C6H16B10 (space group P-1) was studied in r2SCAN+rVV10, where its m<sub>e</sub>* at 13° from the (010) plane normal equals 1.3 m0, its effective mass m<sub>n</sub>* for electrons 11° away from [111] equals 1.5 m0 and its effective mass m<sub>n</sub>* for electrons 27° away from [10−1] equals 14 m0. Within r2SCAN + spin-orbit coupling, Mo3Co3N (space group Fd-3m) is found to have a spin-only saturation magnetization μ₀M_s of 0.84 T. Within r2SCAN+rVV10, monoclinic Li<sub>2</sub>Ge<sub>3</sub>I<sub>8</sub> (space group C2/m) is found to have a calculated min. direct gap of 2.50 eV and a calculated fundamental gap including spin–orbit effects of 2.30 eV. tetragonal ZnNi<sub>6</sub>Cr (space group P4/mmm) was studied in r²SCAN, where its total magnetic moment per atom equals 0.07 μB/atom. rhombohedral CaSnB<sub>2</sub>O<sub>6</sub> (space group R-3) was studied in r²SCAN, where its m<sub>n</sub>* parallel to the (001) plane equals 0.59 m0 and its c-axis electron effective mass equals 1.3 m0. Within r²SCAN, tetragonal ScCeSi (space group I4/mmm) is found to have a NN Sc–Si separation of 2.89 Å and a NN Ce–Si separation of 3.18 Å. Within r²SCAN, tetragonal RuNi<sub>2</sub>LaB (space group P4/mmm) is found to have a magnitude of e²qQ/h at the Ni site of 3.79 MHz, a highest zero-field quadrupole resonance frequency of the Ni nuclei of 1.92 MHz, a V<sub>zz</sub> at the Ru nucleus of -7.48 ×10²¹ V/m², an EFG asymmetry (Ru) of 0.00, a magnitude of e²qQ/h at the Ru site of 83.2 MHz and a highest zero-field quadrupole resonance frequency of the Ru nuclei of 25.0 MHz. Within r2SCAN+rVV10, monoclinic NbRb<sub>2</sub>Se<sub>2</sub>S (space group C2/m) is found to have a barycentre of the filled part of the S 3p band referenced to the valence band edge E<sub>v</sub> of -3.49 eV.